Simulation summary

| Compound | Space group | System | Method | Remark | Result | lab value |
|---|---|---|---|---|---|---|
| m-hafnium oxide | - | nitrogen in an interstitial position complexed with titanium incorporated on the hafnium sublattice (Nᵢ–Ti_Hf), M_tot = 0 μ_B at q = +1, M_tot = 1 μ_B at q = 0, metastable state at q = +1 | HSE06 + one-dimensional multiphonon theory | one charge is never the lowest (negative U); the host also self-traps holes; depends on where the coupling is taken; such values missed their lab check badly, and real capture can be far faster | σ_p (direct multiphonon, 300 K, q = 0) 2.5e-15 cm²; σ_p (direct multiphonon, 150 K, q = 0) 2.5e-15 cm²; σ_p (direct multiphonon, 450 K, q = 0) 2.7e-15 cm²; direct multiphonon hole capture coefficient at 300 K for the defect in charge state 0 1.6e-08 cm³/s; activation energy of the hole capture cross section near 300 K for charge state 0 0.00 eV | - |
| CH₃O on C₆H₆/Mo(321) at a precoverage of 1.2 C₆H₆/nm² | - | simulation cell of 1.67 nm² in the surface plane | RPBE//rev-vdW-DF2 | the same calculation in rev-vdW-DF2 missed its lab check on clean surfaces | formation energy relative to CH₄(g), H₂O(g) and H₂(g) -0.10 eV | - |
| hydroxylated bixbyite In2O3(111), with 3.4 bridging OH per nm² | - | C atom (in C2H3O2; bonded to 2 O and C) of the adsorbed product of the step OH* + AcOH → OAc* + H2O, coverage 0.56 per nm² | HSE06 ΔSCF on r2SCAN+rVV10 geometries | not checked against measurements; the product may have lower forms; less sure, as electrons probably drifted into a level that the hole pulls down | chemical shift ΔE_b of the carbon 1s binding energy relative to carbon bonded to 2 oxygen atoms and to carbon in AcOH vapour -2.20 eV | - |
| amorphous multicomponent oxide with In, Ga and Zn cations in a mole ratio of 2:1:2 | - | In atom (bonded to 4 O; 3.48 Å from the defect) at interstitial H (charge -1; as H on metal; nearest metals Zn at 1.6 Å, Ga at 2.9 Å, In at 3.0 Å, Zn at 3.0 Å and In at 3.5 Å) | HSE06 on r2SCAN geometries | such values missed their lab check, which had only other elements; a learned potential made the glass; usually not the lowest form at this charge | QCC C_Q for In-115 278 MHz | - |
| Y at the (10-11)[1-210] symmetric tilt grain boundary in hcp Ru | - | one solute atom per 0.66 nm² | DFT-PBEsol | the same calculation in r2SCAN missed its lab check | solute binding energy at the most stable site relative to a substitutional site in bulk Ru, negative if bound -0.79 eV | - |
| gaseous W(C6H6)(CO)3 | - | name: (benzene)tricarbonyltungsten | binary-encounter-Bethe (BEB) theory on G0W0 levels//ωB97X-D3(BJ) | not checked against measurements | k_iz (Maxwellian, T_e = 2 eV) 2.1e-15 m³/s; k_iz (Maxwellian, T_e = 3 eV) 1.1e-14 m³/s; k_iz (Maxwellian, T_e = 5 eV) 5.1e-14 m³/s; k_iz (Maxwellian, T_e = 10 eV) 2.2e-13 m³/s | - |
| aqueous AlCl₂(H₂O)-PH₂ + H₃PO₄ reaction (Al–P cleavage, AlP cluster model) | - | 3 additional explicit water molecules, 1 M etchant, pathway in which the metal first binds the incoming group | LC-ωPBE-D3(BJ)/SMD//B3LYP-D4 | this method missed its lab check; includes the metal's uptake of water; the metal may hold too few waters | Gibbs energy change ΔG for forming the prereaction complex from the separated reactants at 25 °C -5.3 kJ/mol; ΔG‡ of the first step (H transfer) measured from the separated reactants at 25 °C -2.3 kJ/mol; Gibbs free energy of Int-1 referenced to reactants at infinite separation, bond whole, no new group besides water on the metal, T = 25 °C -82.7 kJ/mol; ΔG of the second intermediate vs. separated reactants (bond intact, new ligand other than H2O on the metal, 25 °C) -60.6 kJ/mol; Gibbs free energy of TS3 (H transfer) relative to the separated reactants at 25 °C -56.1 kJ/mol; ΔG of INT3 vs. separated reactants (bond intact, new ligand other than H2O on the metal, 25 °C) -104.9 kJ/mol | - |
| bare TiN(100) surface | - | surface Ti atom (bonded to 5 N, and to In of the adsorbate; 0.1 Å below the adsorbate-free surface's top heavy atom; one of 2 alike) beside the adsorbed product of the step InMe2* → InMe* + Me* (earlier: InMe3 dissociates at its bond to Me), 0.86 nm⁻² coverage | PBEsol ΔSCF on r2SCAN+rVV10 geometries | its lab check passed, but had no case like this; the program warned about the relaxation's electronic state; its calibration, in a metal, may not carry over; the product may have lower forms | Ti 2p3/2 binding energy (referenced to the Fermi level, calibrated to one measured line) 454.70 eV | - |
| bare Al(111) facet | - | reaction WCl4* → WCl3* + Cl* (further dissociation; following WCl5 → WCl4* + Cl*; the grafted W is bonded to four Al of the surface), 1.10 nm² slab cell | r2SCAN+rVV10 | not checked against measurements; a lower path may exist; the saddle may be that of another motion | reaction barrier 0.62 eV; backward reaction barrier 0.02 eV | - |
| reaction Sc(MeCp)3* → Sc(MeCp)2* + (MeCp)* on Al/Sc-terminated Al3Sc(111) precovered with 2.5 CH3CH(CH2)CH3 per nm² | - | simulation cell of 2.03 nm² in the surface plane | rev-vdW-DF2 | this method missed its lab check on clean surfaces' barriers; the barrier may be too high, as the path starts above the reactants' lowest state; any barrier to entering the layer is left out; only an estimate, as no saddle converged | transition-state energy referenced to the vapour-phase reactant -0.24 eV | - |
| α-gallium nitride | - | manganese incorporated on the gallium sublattice complexed with fluorine incorporated on the nitrogen sublattice (MnGa–FN), charge -1, spin 5/2, about C1 symmetry, nucleus: Ga with 3 N at 2.00 to 2.06 Å, 3.08 Å from the atom with the most spin | PBEsol on HSE06 geometries | - | e²qQ/h for ⁶⁹Ga -17.9 MHz; Voronoi spin population of the atom 0.019 electrons | - |
| silicon-I | - | oxygen at a substitutional site (OSi), total magnetization (μB): 1 for q = +1, 0 for q = 0 | DFT-HSE06 | it has rearranged away from the named sites | trap level E_t − E_v (+/0) 0.09 eV; trap depth E_c − E_t (+/0) 1.05 eV | Si (Fd-3m): defect level below the conduction band 0.15 eV (single crystal, for O, oxygen donor, deeper level, DLTS), defect level below the conduction band 0.16 eV (for O, donor) |
| corundum (alumina) | - | magnesium incorporated on the aluminum sublattice (MgAl), charge -1, C3 symmetry, atom: the defect's Mg, with 6 O as neighbours | PBEsol at r2SCAN's lattice | - | Einstein wavenumber ν̃_E in the stiffest direction with the remaining atoms held fixed 447 cm^-1 | - |
| bare (111)-oriented rhodium surface | - | surface Rh atom (bonded to H and 9 Rh, and to C of the adsorbate; 0.1 Å above the adsorbate-free surface's top heavy atom) beside the adsorbed product of the step AlMe3 → AlMe2* + Me*, 1.01 nm⁻² coverage | r2SCAN on r2SCAN+rVV10 geometries | the product may have lower forms | initial-state Bader charge of Rh (no core hole) 0.03 e; Bader charge on Rh in the core-hole state, including the charge of the hole -0.09 e | - |
| bixbyite Y₂O₃(111) with 3.1 bridging OH nm⁻², after Br substitution of 1.0 OH nm⁻² | - | reaction OH(surface) + HBr(g) → Br(surface) + H2O(g), lateral cell area of 1.94 nm² | rev-vdW-DF2//r2SCAN+rVV10 | not checked against measurements | cumulative average reaction energy up to this coverage, starting from zero -1.08 eV; average ΔE of reaction over the coverage range from 0.5 per nm² to the present coverage -1.06 eV | - |
| aqueous Si(OH)₃-OSiH₃ + HF₂⁻ reaction (Si–O cleavage, SiO₂ cluster model) | - | associative pathway, 6 additional explicit waters, etchant concentration 1 mol/L | ωB97M-V/SMD//B3LYP-D4 | this method missed its lab check; the change with temperature is unreliable | largest free energy barrier at 80 °C measured from the reactants or any preceding minimum 67.7 kJ/mol; log10 k (Eyring, per bond, k in s⁻¹, 80 °C, 1 M etchant) 2.9 | - |
| Si0.5Ge0.5(100)-(2×1), with one Cl on each dimer atom | - | surface Cl atom (bonded to Si, and to Hf of the adsorbate; 0.9 Å below the adsorbate-free surface's top heavy atom) beside intact adsorbed Hf(NMe2)4, coverage 0.82 per nm² | HSE06 ΔSCF on r2SCAN+rVV10 geometries | its lab check passed, but had no case like this; one random arrangement of the alloy; at best metastable, as a reacted form is lower | BE(Cl 2p3/2) relative to E_vac of the surface prior to adsorption (single-line experimental calibration) 204.34 eV | - |
| Se segregated to the coincidence interface between Cu(111) and Ru(0001) | - | most favourable solute site, one atom per 0.72 nm² of interface, 13:12 surface-cell matching, twisted by 16.1°, Ru lattice strained -2.7% and -2.7% | DFT-r2SCAN | an idealized interface, with no sites tried inside the Ru | distance between the selenium solute and its closest ruthenium neighbor 2.45 Å; distance between the selenium solute and its closest copper neighbor 2.46 Å; Bader charge of the Se solute -0.46 e; site volume of the Se solute from Voronoi tessellation 13.1 Å³ | - |
| gas-phase ion-pair formation e⁻ + BCl(NMe2) → BCl⁻ + NMe2⁺ (rearranged) + e⁻ | - | - | ωB97M-V//ωB97X-D3(BJ) | not checked against measurements | thermodynamic energy threshold E_thr at 0 K 9.44 eV | - |
| amorphous In-Ga-Zn oxide (In:Ga:Zn = 1:4:1) | - | O atom (bonded to 2 Ga and 1 Zn at 1.82 to 1.90 Å), defect-free, quenched sample 4 | LAK on r2SCAN geometries | such values missed their lab check; a learned potential made the glass | ¹⁷O quadrupolar coupling constant C_Q 4.97 MHz | - |
| the gas-phase oxidative addition NiCl2 + H2S → NiH(SH)Cl2 | - | - | ωB97X-D3(BJ) | - | Ni Hirshfeld charge (first reactant) 0.41 e; r(S-H) for the reacting bond of reactant 2 1.34 Å; Mayer bond order in reactant 2 of the S–H bond involved in the reaction 0.99; Hirshfeld charge of the sulfur atom in the second reactant -0.13 e | - |
| bare CoSi2(111), ending in a Si-Co-Si trilayer | - | ordered monolayer of the carboxylic acid C7H6O2 (R-COOH → RCOO* + ½ H2, R = phenyl), 4.1 molecules/nm², 2 per cell | rev-vdW-DF2 | this kind of calculation missed its lab check; such changes were mostly too negative | work function shift relative to the uncoated surface -2.56 eV | - |
| (010) YF₃ | - | ligand transfer F* + AlCl(CH3)2 → Cl* + AlF(CH3)2, which hands Cl to a top Y atom (originally bonded to 8 F), lateral cell area of 1.66 nm² | r2SCAN+rVV10 | this method missed its lab check on barriers; a higher saddle may lie on the way; a lower path may exist | reaction barrier with respect to the adsorbed reactant 0.33 eV; apparent activation barrier relative to the separated reactants -1.28 eV; transition-state energy relative to the adsorbed products 0.81 eV; overall activation barrier including product desorption (maximum energy increase from any state to a subsequent one) 1.99 eV | - |
| ligand redistribution SnH₂(CH₃)₂(g) + AlH₃(g) → SnH₃(CH₃)(g) + AlH₂(CH₃)(g) | - | - | transition-state theory with Eckart tunneling on PBE0-D3(BJ)//ωB97X-D3(BJ) | not checked against measurements | log₁₀ of the rate coefficient in cm³ molecule⁻¹ s⁻¹ at 100 °C in the high-pressure limit -17.2; log₁₀ of the rate coefficient in cm³ molecule⁻¹ s⁻¹ at 200 °C in the high-pressure limit -16.5; log₁₀ of the rate coefficient in cm³ molecule⁻¹ s⁻¹ at 300 °C in the high-pressure limit -16.0; log₁₀ of the rate coefficient in cm³ molecule⁻¹ s⁻¹ at 400 °C in the high-pressure limit -15.6 | - |
| amorphous oxide of In and Ga in the atomic ratio 1:1 | - | O atom (neighbours Ga at 1.84 Å (which has 4 O), Ga at 1.88 Å (3 O), In at 2.17 Å (6 O); 2.49 Å from the defect) at an O vacancy (charge 0; the missing O was bonded to 1 In and 2 Ga; nearest metals Ga at 1.5 Å, In at 1.6 Å, Ga at 2.6 Å, Ga at 3.3 Å and In at 3.4 Å) | r2SCAN with a full core hole | such values missed their lab check; a learned potential made the glass | O K-edge absorption onset shift relative to the same atom without the defect -0.32 eV; O K-edge XANES centroid shift (same atom, with defect minus without) -0.18 eV | - |
| ZnO (P63mc) with P on 6.25% of the Zn sites (2.6×10²¹ cm⁻³) | - | periodic array of neutral dopants, at the undoped r2SCAN lattice, site symmetry m, no spin-orbit coupling | DFT-r2SCAN | the same calculation in HSE06 missed its lab check | theoretical doping-induced band gap change between the host-like band edges 0.599 eV | - |
| dissociation of adsorbed CH₂C(C)OH into adsorbed CHC(C)OH and H on Ir(100) | - | - | harmonic transition-state theory on rev-vdW-DF2 | this method missed its lab check on barriers | log10(k_f/s⁻¹) at 200 °C 8.1; log10(k_f/s⁻¹) at 300 °C 8.9; log10(k_f/s⁻¹) at 400 °C 9.5; lg(k_rev/s⁻¹) at 300 °C, site-normalised, unit coverages 5.7 | - |
| first transition state in the aqueous cleavage of the Si-N bond of Si(SiH3)(NH2)2-NHSiH3 (a cluster model of silicon-rich nitride) by HF with H3O⁺ | - | 3 further explicit waters, etchant at 1 mol/L, its parts already together, associative path; at this point: Si-O forms | ωB97M-V/SMD//B3LYP-D4 | - | Si(central)–N(leaving) Wiberg index 0.90; partial charge on the central Si from IAO population analysis 1.31 e; IAO charge on the leaving N -1.16 e; Wiberg bond index (WBI) for the incipient Si–O bond 0.14 | - |
| YCoSi₂ | #63 | (011) surface orientation, in-plane transport direction orthogonal to [100], no grain boundaries, purely diffuse surface scattering | r2SCAN + a Boltzmann size-effect model | not checked against measurements; its bulk resistivity comes from a calculation that missed its lab check | line resistivity at 295 K (5 nm CD, aspect ratio 1) 153 micro-ohm cm; line resistivity at 295 K (10 nm CD, aspect ratio 1) 110 micro-ohm cm; line resistivity at 295 K (20 nm CD, aspect ratio 1) 89.1 micro-ohm cm | - |
| perovskite BaTiO3 with 2 La for Ba and 2 Ga for Ti in 8 formula units | - | one quasi-random cell, stress-free | DFT-PBEsol | not checked against measurements | ΔE_f w.r.t. 0.75 BaTiO₃ + 0.25 LaGaO₃ (both perovskite) 27.8 meV per formula unit | - |
| HZO (HfZrO₄) | #7 | silicon incorporated on the hafnium sublattice complexed with aluminum incorporated on the zirconium sublattice (SiHf–AlZr), polar orthorhombic phase, Hf and Zr in alternate (001) planes, charge 0, spin 1/2, about C1 symmetry, nucleus: Al with 6 O at 1.91 to 2.12 Å, part of the defect, 4.34 Å from the atom with the most spin | PBEsol on HSE06 geometries | a lower, rearranged state exists | ²⁷Al quadrupolar coupling constant 3.25 MHz; Voronoi spin population of the atom 0.000 electrons | - |
| Mg_Hf defect in a Mo(110)/monoclinic HfO₂(010)/Mo(110) capacitor (O excess of 5.6 nm⁻²) | - | 7-fold O-coordinated site in m-HfO₂, 10.6 Å from the electrode's outermost plane at interface 2, 9.4×10¹³ cm⁻² | DFT-r2SCAN | one site in one model; includes a wider rearrangement of the stack; a lone defect's would differ; not checked against measurements | formation energy at the electrode Fermi energy with respect to hexagonal close-packed Mg and Hf 2.26 eV | - |